{"formula": "diamond cubic Si", "sg": "Fd-3m", "case": "Bi on Si's site next to Bi on Si's site, net spin 1 μB at charge +1 and 0 μB at charge 0", "xc": "HSE06", "remark": "one charge is never the lowest (negative U); it has rearranged away from the named sites; the pair isn't bound at some charges; one vibration describes it poorly; from an extrapolated curve; such barriers missed their lab check, and real ones can be far lower", "classical barrier for electron capture at charge state +1 (configuration-coordinate diagram) [eV]": 0.00, "electron capture barrier from Marcus theory (initial charge state +1) [eV]": 0.00, "Marcus barrier for valence-band hole capture by the 0 charge state [eV]": 0.14}
{"formula": "monoclinic HfO2", "sg": "P21/c", "case": "vacancy of Hf next to interstitial H, net spin 0 μB at charge +1 and 1 μB at charge 0, in a metastable form at charge +1", "xc": "HSE06", "remark": "may be a broken-symmetry spin state; the host also self-traps holes; from an extrapolated curve; such barriers missed their lab check, and real ones can be far lower", "classical hole capture barrier at charge 0 from the configuration coordinate diagram [eV]": 0.15, "Marcus barrier for valence-band hole capture by the 0 charge state [eV]": 0.16}
{"formula": "4H-SiC", "case": "carbon vacancy defect adjacent to a substitutional boron impurity at the carbon site (VC–BC), C_k–C_k site pair, M(q = 0) = 1 μ_B, M(q = -1) = 0 μ_B", "xc": "DD-r²SCAN", "remark": "a lower electronic state was found; from an extrapolated curve; such barriers missed their lab check, and real ones can be far lower", "classical hole capture barrier at charge -1 from the configuration coordinate diagram [eV]": 1.37}
{"formula": "h-BN", "sg": "P63/mmc", "case": "interstitial H, net spin 1 μB at charge 0 and 0 μB at charge -1", "xc": "HSE06", "remark": "one charge is never the lowest (negative U); the carrier moves to other atoms on the way, and a lower barrier may exist; such barriers missed their lab check, and real ones can be far lower", "classical hole capture barrier at charge -1 from the configuration coordinate diagram [eV]": 2.11, "Marcus barrier for valence-band hole capture by the -1 charge state [eV]": 0.58}
{"formula": "β-Ga₂O₃", "case": "gallium vacancy defect adjacent to a substitutional sulfur impurity at the oxygen site (VGa–SO), occupying the Ga(4 O, mean 1.84 Å) and O(4 Ga, mean 2.01 Å) sites, net magnetization 1 μB in charge state +2 and 0 μB in charge state +1, metastable configuration in charge states +2 and +1", "xc": "HSE06", "remark": "it has rearranged away from the named sites; one charge is never the lowest (negative U); the same atoms are lower as another defect; from an extrapolated curve; such barriers missed their lab check, and real ones can be far lower", "classical barrier for electron capture at charge state +2 (configuration-coordinate diagram) [eV]": 0.26}
{"formula": "cassiterite (SnO₂)", "case": "substitutional chromium impurity at the tin site (CrSn), spin state with total moment 2 μB for defect charge +2 and 1 μB for defect charge +1", "xc": "HSE06", "remark": "the spin is unsure; such barriers missed their lab check, and real ones can be far lower", "classical hole capture barrier at charge +1 from the configuration coordinate diagram [eV]": 0.18}
{"formula": "hexagonal GaN", "case": "substitutional sulfur impurity at the nitrogen site adjacent to a substitutional lithium impurity at the gallium site (SN–LiGa), spin state with total moment 2 μB for defect charge +1 and 1 μB for defect charge 0", "xc": "HSE06", "remark": "from an extrapolated curve; such barriers missed their lab check, and real ones can be far lower", "classical barrier for electron capture at charge state +1 (configuration-coordinate diagram) [eV]": 1.52, "electron capture barrier from Marcus theory (initial charge state +1) [eV]": 1.96, "classical hole capture barrier at charge 0 from the configuration coordinate diagram [eV]": 0.02, "Marcus barrier for valence-band hole capture by the 0 charge state [eV]": 0.03}
{"formula": "monoclinic ZrO₂", "sg": "P2₁/c", "case": "substitutional barium impurity at the zirconium site (BaZr), spin state with total moment 1 μB for defect charge -1 and 0 μB for defect charge -2", "xc": "r2SCAN", "remark": "one charge is never the lowest (negative U); such barriers missed their lab check, and real ones can be far lower", "classical barrier for electron capture at charge state -1 (configuration-coordinate diagram) [eV]": 0.55, "electron capture barrier from Marcus theory (initial charge state -1) [eV]": 1.14}
{"formula": "β-Si₃N₄", "case": "nitrogen vacancy defect adjacent to a substitutional titanium impurity at the silicon site (VN–TiSi), at the N site with 3 Si neighbors (average distance 1.74 Å), spin moment 0 μB in the -1 charge state and 1 μB in the -2 charge state, with the -1 charge state in a metastable structure", "xc": "DD-r²SCAN", "remark": "such barriers missed their lab check, and real ones can be far lower", "classical barrier for electron capture at charge state -1 (configuration-coordinate diagram) [eV]": 1.96, "electron capture barrier from Marcus theory (initial charge state -1) [eV]": 1.71}
{"formula": "bixbyite In₂O₃", "sg": "Ia3̄", "case": "substitutional osmium impurity at the indium site (OsIn), at the In site with 6 O neighbors (average distance 2.19 Å), spin moment 2 μB in the +3 charge state and 3 μB in the +2 charge state, with the +2 charge state in a metastable structure", "xc": "HSE06", "remark": "the host also self-traps holes; such barriers missed their lab check, and real ones can be far lower", "classical hole capture barrier at charge +2 from the configuration coordinate diagram [eV]": 0.00, "Marcus barrier for valence-band hole capture by the +2 charge state [eV]": 0.00}
{"formula": "HfZrO₄", "sg": "Pc", "case": "substitutional silicon impurity at the hafnium site (SiHf), spin state with total moment 1 μB for defect charge +1 and 0 μB for defect charge 0", "xc": "r2SCAN", "remark": "it has rearranged away from the named sites; the host also self-traps holes; from an extrapolated curve; such barriers missed their lab check, and real ones can be far lower", "classical hole capture barrier at charge 0 from the configuration coordinate diagram [eV]": 0.13, "Marcus barrier for valence-band hole capture by the 0 charge state [eV]": 0.16}
{"formula": "cubic diamond (C)", "case": "substitutional nitrogen dopant (NC), spin state with total moment 1 μB for defect charge 0 and 0 μB for defect charge -1", "xc": "HSE06", "remark": "such barriers missed their lab check, and real ones can be far lower", "classical barrier for electron capture at charge state 0 (configuration-coordinate diagram) [eV]": 0.12, "electron capture barrier from Marcus theory (initial charge state 0) [eV]": 0.11}
{"formula": "zinc-blende GaAs", "case": "rhodium interstitial defect (Rhᵢ), spin state with total moment 2 μB for defect charge +1 and 1 μB for defect charge 0", "xc": "r2SCAN", "remark": "from an extrapolated curve; such barriers missed their lab check, and real ones can be far lower", "classical hole capture barrier at charge 0 from the configuration coordinate diagram [eV]": 0.18}
{"formula": "anatase TiO2", "sg": "I41/amd", "case": "Cr on Ti's site, net spin 1 μB at charge +3 and 2 μB at charge +2", "xc": "HSE06", "remark": "the same atoms are lower as another defect; the spin is unsure; the carrier changes its orbital on the way; from an extrapolated curve; such barriers missed their lab check, and real ones can be far lower", "classical barrier for electron capture at charge state +3 (configuration-coordinate diagram) [eV]": 1.01}
{"formula": "wurtzite ZnO", "sg": "P6₃mc", "case": "substitutional platinum impurity at the zinc site (PtZn), spin state with total moment 1 μB for defect charge +1 and 0 μB for defect charge 0", "xc": "DD-r²SCAN", "remark": "the spin is unsure; such barriers missed their lab check, and real ones can be far lower", "classical barrier for electron capture at charge state +1 (configuration-coordinate diagram) [eV]": 0.00, "electron capture barrier from Marcus theory (initial charge state +1) [eV]": 0.00, "Marcus barrier for valence-band hole capture by the 0 charge state [eV]": 0.30}
{"formula": "alpha-Al2O3", "sg": "R-3c", "case": "Cu on Al's site, net spin 2 μB at charge 0 and 1 μB at charge -1", "xc": "HSE06", "remark": "such barriers missed their lab check, and real ones can be far lower", "classical hole capture barrier at charge -1 from the configuration coordinate diagram [eV]": 0.57, "Marcus barrier for valence-band hole capture by the -1 charge state [eV]": 0.44}